an isolated pair of neutral O and Cd atoms, lowest electronic state found, head-on collision, by centre-of-mass energy
functional: scalar-relativistic Hartree-Fock
remark: not checked against measurements
distance of closest approach (at 1 eV): 1.772 Å
distance of closest approach (at 3 eV): 1.621 Å
distance of closest approach (at 10 eV): 1.385 Å
distance of closest approach (at 30 eV): 1.146 Å
distance of closest approach (at 100 eV): 0.884 Å
distance of closest approach (at 300 eV): 0.664 Å

TiSi (space group Pnma), neutral Si vacancy, removed Si referred to the pure element
functional: DFT-r2SCAN
remark: not checked against measurements
formation energy: 2.84 eV

Cu/1H-WS2 free-standing monolayer with a four-S vacancy cluster made of two adjacent empty columns (one Cu atom)
functional: RPBE on r²SCAN+rVV10 geometries
remark: not checked against measurements
barrier to pass through the sheet from where it lands: 2.36 eV

N_O in amorphous Ga-Zn oxide (Ga:Zn = 1:5), O site, original bond lengths 1.84 Å (Ga) and 1.96, 2.06, 2.15 Å (Zn), Fermi energy at the CBM, relative to ½N2 and ½O2
functional: HSE06 (relaxed in HSE06)
remark: a learned potential made the glass; not checked against measurements, and a related check on crystals missed; one site in one model
formation energy (charge +1): 6.20 eV
formation energy (charge 0): 4.73 eV
formation energy (charge -1): 3.23 eV

alpha-quartz SiO2, B_Si-As_Si associate, charge +1, spin 1/2, about C1 symmetry, nucleus: B with 4 O at 1.38 to 1.51 Å, part of the defect, 1.49 Å from the atom with the most spin
functional: DFT-HSE06
remark: HSE06, which gave the structure, may spread the hole too far
quadrupole coupling eQVzz/h of ¹¹B: -1.19 MHz
field-gradient asymmetry η: 0.32
net spin on the atom (in its Voronoi cell): -0.018 electrons
net s spin on the atom (in its PAW sphere): -0.005 electrons
net p spin on the atom (in its PAW sphere): -0.014 electrons

amorphous oxide with a metal composition of In:Ga:Zn = 3:1:2, O atom (of a hydroxyl; neighbours Zn at 1.94 Å (which has 4 O), In at 2.13 Å (6 O), In at 2.31 Å (5 O); H at 1.046 Å; 1.05 Å from the defect) at interstitial H (charge +1; as a hydroxyl; nearest metals Zn at 2.3 Å, Zn at 2.4 Å, In at 2.6 Å, In at 2.6 Å and In at 2.8 Å), convolved with a 1 eV broadening function, energies calibrated on the observed peak of ZnO
functional: r²SCAN with half a core hole
remark: not checked against measurements; a learned potential made the glass
peak cross-section of the O K-edge absorption (1st of 2 peaks): 0.67 Mb
peak cross-section of the O K-edge absorption (2nd of 2 peaks): 1.46 Mb

AlRu (space group Pm-3m), S_i center, lowest-energy site, S coordinated by 2 Al and 4 Ru
functional: DFT-r2SCAN
Bader charge of S: -1.24 e
Bader volume of S: 14.0 Å³

gas-phase dissociative ionization e⁻ + SiEtF → SiEt⁺ + F + 2 e⁻
functional: ωB97M-V//ωB97X-D3(BJ)
remark: not checked against measurements
thermochemical threshold energy at 0 K: 12.95 eV

fluorinated β-Ga2O3 (010) surface with an F coverage of 11.6 nm⁻², reaction Ga* + 3 F* + 2 Hhfac(g) → Ga vacancy + GaF(hfac)2(g) + 2 HF(g) at a top Ga atom (originally bonded to 3 F and 2 O), 1.37 nm² slab cell
functional: HSE06-D3(BJ)//r²SCAN+rVV10
remark: r2SCAN+rVV10 missed its lab check on which materials etch; the surface is metastable, as it has a lower form
overall reaction energy per atom removed: 3.36 eV

bare, unpassivated (110) NiAl, surface Al atom (bonded to 6 Ni and 3 Al, and to Cl and P of the adsorbate; level with the adsorbate-free surface's top heavy atom) beside reacted PCl3 (split into P (on Al and Ni) and 3 × Cl (on Al and Ni)), θ = 1.08 nm⁻²
functional: RPBE ΔSCF on r²SCAN+rVV10 geometries
remark: its lab check passed, but had no case like this; its calibration, in a metal, may not carry over; other products may be lower
core-level Al 2p3/2 binding energy (from the Fermi level, calibrated to one measured line): 73.16 eV

isolated system of one neutral magnesium atom and one neutral zirconium atom, lowest potential curve found, separated-atom asymptote set to zero
functional: scalar-relativistic ωB97M-V
remark: not checked against measurements
interaction energy (0.5 Å apart): 987.8 eV
interaction energy (0.6 Å apart): 551.0 eV
interaction energy (0.7 Å apart): 326.2 eV
interaction energy (0.8 Å apart): 207.8 eV
interaction energy (0.9 Å apart): 140.5 eV
interaction energy (1 Å apart): 98.06 eV

crystalline silicon (Fd-3m) with 7.7×10²⁰ cm⁻³ of indium impurities occupying 1.56% of the lattice sites, periodically repeated neutral dopants, lattice constants fixed at the undoped r2SCAN values, no SOC
functional: HSE06 on r²SCAN geometries
remark: not checked against measurements
dopant scattering potential for holes (rms matrix element times cell volume, between states 0.58 Å⁻¹ apart and 0.29 eV from the band edge): 130 eV Å³

NH on clean α-Al2O3(0001), molecular adsorbate, areal density 0.73 nm⁻²
functional: r²SCAN+rVV10
shortest bond from adsorbate N to surface Al: 1.86 Å
shortest bond from adsorbate N to surface O: 1.57 Å
shortest hydrogen bond (N-H···O, from the adsorbate's H to the acceptor): 2.29 Å
largest change in N-H bond length on adsorption: -0.017 Å

wurtzite Ga0.75Sc0.25N doped with 8.33% La on the cation sites, 0 GPa, one Ga32Sc12La4N48 quasirandom supercell, spatially uniform +P to −P switching through P6_3/mmc
functional: r²SCAN+rVV10
volume per cation site (at the transition state): 24.73 Å³
c/a ratio (at the transition state): 1.342
theoretical band gap (at the transition state): 1.68 eV

low-density amorphous InGaZnO4 (5.24 g/cm³), O atom (bonded to 2 In and 2 Zn; 3.17 Å from the defect) at an O vacancy holding one H (charge -1; as H on metal; the missing O was bonded to 2 Ga and 1 Zn; nearest metals Ga at 1.4 Å, Ga at 1.4 Å, Zn at 1.9 Å, Ga at 3.8 Å and In at 3.8 Å)
functional: DFT-r2SCAN
remark: not checked against measurements; a learned potential made the glass; metals trap two of the electrons, and in HSE06 such forms are almost never as stable as charge +1; without the cell's charged background, about 0.2 eV higher per unit of positive charge; with the core hole its sign may differ
initial-state O 1s binding-energy shift (relative to its element's mean in the defect-free film): -0.08 eV
initial-state O 1s binding-energy shift (relative to the same atom without the defect): -0.08 eV

RhSi (space group P213), Si_i center
functional: PBEsol + dilute-defect thermodynamics
remark: not checked against measurements; a host atom left its site as it relaxed; may not be converged with the cell's size
effective formation energy at low temperature (stoichiometric crystal): 5.24 eV

shorted PbTiO3 FeCAP (P4mm phase, (001) orientation) with SrO-terminated SrNbO3(001) on both sides, single-domain TiO2-terminated slab, 17 cation layers thick, cubic perovskite SrNbO3 constrained to the slab's in-plane lattice, abrupt contacts
functional: r²SCAN+rVV10
remark: not checked against measurements; carriers spilled into the film in r2SCAN+rVV10, so barriers and fields reflect a pinned band edge, not the interface
out-of-plane polarization in the film's middle as a share of the bulk's: 82 %

(0001)-oriented β-Si3N4 covered by OH and NH species at respective areal densities of 6.0 and 6.0 per nm², etch step (*N)SiF3 + H2O(g) → *NH + SiF3(OH)(g) (H2O breaking the last Si-N back bond; once the site has reacted with 2 HF), A_cell = 1.50 nm²
functional: rev-vdW-DF2//r²SCAN+rVV10
remark: r2SCAN+rVV10 missed its lab check on barriers; the surface is metastable, as it has a lower form
activation barrier (from the adsorbed state): 1.41 eV
transition-state energy (relative to the separated reactants): 0.84 eV
reverse barrier (from the adsorbed products): 1.92 eV

Ta4N3 (space group I4/mmm), vacancy-mediated Al diffusion, ordered alloy, substitutional on the Ta site, paired with a Ta vacancy
functional: optB86b-vdW on r²SCAN geometries
remark: the same calculation in r2SCAN missed its lab check
activation energy of diffusion at a fixed vacancy concentration: 3.62 eV

wurtzite Al0.75Sc0.25N doped with 8.33% La on the cation sites, (0001) thin film under +3% biaxial strain, one quasirandom Al32Sc12La4N48 supercell, monodomain state
functional: r²SCAN+rVV10
remark: not checked against measurements
piezoelectric constant e33: 3.12 C/m²
piezoelectric constant e31: -0.61 C/m²
piezoelectric constant e15: -0.25 C/m²
piezoelectric constant e31,f of a clamped film: -2.68 C/m²

Si (space group Fd-3m), under negative hydrostatic pressure
functional: DFT-r2SCAN
remark: not checked against measurements
ideal hydrostatic tensile strength (first peak of the true stress): 15.6 GPa
engineering mean linear strain at the peak stress: 14 %
ratio of the ideal strength to the triaxial modulus 3B: 0.053

NH3/NH-terminated TiN(111), NH filling the next N layer, molecular adsorbate, areal density 1.08 nm⁻²
functional: r²SCAN+rVV10
remark: an idealized termination
shortest hydrogen bond (N-H···N, from the surface's H to the acceptor): 2.36 Å
largest change in N-H bond length on adsorption: 0.004 Å

the gas-phase ligand exchange RhCl3 + Al(C2H5)3 → Rh(C2H5)Cl2 + Al(C2H5)2Cl
functional: r²SCAN-D4//ωB97X-D3(BJ)
remark: not checked against measurements; a ground state's spin is unsure
reaction enthalpy at 298 K: -199.8 kJ/mol

diffusion of the Si vacancy along the coincidence interface of C54 TiSi2(001) with Si-terminated 3C-SiC(111), coincidence cell of 3:7 surface cells, in-plane misorientation 10.7°, SiC slab strained by 1.6% and 1%, a axis shortest and c axis longest
functional: DFT-r2SCAN
remark: this method missed its lab check; an idealized interface; may depend on the cell's width
segregation energy from the same defect in bulk TiSi2 (negative if bound): -1.96 eV

splitting of surface-bound Al(C2H5)(acac) into Al(C2H5) and acac adsorbates on the IrAl(110) surface terminated by aluminum and iridium, acac: acetylacetonate
functional: r²SCAN+rVV10//rev-vdW-DF2
remark: this method puts whole depositions too far uphill
reaction energy (each species adsorbed separately): 0.91 eV

elementary step MoO2Br2(ads) + Si(ads) → MoO2Br(ads) + SiBr(ads) on tetragonal MoSi2(112) with Si termination
functional: rev-vdW-DF2
Mo-Br distance in the transition state (breaking bond): 2.97 Å
Br-Si distance in the transition state (forming bond): 2.42 Å
magnitude of the transition state's imaginary frequency (rigid slab): 38 cm-1
net Bader charge on the adsorbate in the transition state: -2.04 e
zero-point correction to the forward barrier: 0.00 eV

bilayer SnSe2 in antiparallel alignment as it slides from the AbC AcB to the AbC BaC configuration, in-plane lattice strained -4% along both axes, site letters run upward, cations lowercase and anions uppercase
functional: HSE06-D3(BJ) on r²SCAN+rVV10 geometries
remark: not checked against measurements
change in the electrostatic potential step (vacuum above minus below): -9.9 mV
switchable 2D polarization (half the magnitude of the change in the vertical dipole per area): 0.044 pC/m

Br atom transfer from adsorbed SiBr3CH3 to the Si-terminated Mo3Si(110) surface, leaving SiBr2CH3*
functional: r²SCAN+rVV10//rev-vdW-DF2
remark: not checked against measurements; an adsorbed state has a lower form, perhaps behind a barrier
reaction energy (each species adsorbed separately): -1.17 eV

the Σ3 (112)[1-10] symmetric tilt grain boundary in fcc Ir
functional: DFT-r2SCAN
radius of the largest interstitial hole, to the nearest nucleus: 2.07 Å

AlN(10-10), with one F on each top Al and one H on each top N, surface Al atom (bonded to F and 3 N; 1.6 Å below the surface's top heavy atom; one of 6 alike)
functional: HSE06 ΔSCF on r²SCAN+rVV10 geometries
remark: its lab check passed, but had no case like this
core-level Al 2p3/2 binding-energy shift (relative to the substrate's own line): 0.30 eV

the gas-phase dissociative electron attachment e⁻ + SnCl2(OH)2 → SnCl(OH)2 + Cl⁻
functional: ωB97M-V//ωB97X-D3(BJ)
remark: not checked against measurements
thermochemical threshold energy at 0 K: 0.08 eV

CoSi (space group P213), suspended (100)-oriented film, 0.66 nm in thickness,, 12 atomic planes, top and bottom Co/Si-terminated and truncated 0.87 Å above the next Co/Si plane, ordered H adatoms on the top face at a coverage of 5.2 nm⁻², 300 K, in-plane transport along the better-conducting <100> axis
functional: RPBE on rescaled r²SCAN geometries
remark: not checked against measurements
ballistic conductance per width (Fermi level shifted by -0.2 eV): 3.07 G₀/nm
ballistic conductance per width (Fermi level shifted by -0.1 eV): 2.79 G₀/nm
ballistic conductance per width (Fermi level shifted by +0.1 eV): 3.45 G₀/nm
ballistic conductance per width (Fermi level shifted by +0.2 eV): 3.43 G₀/nm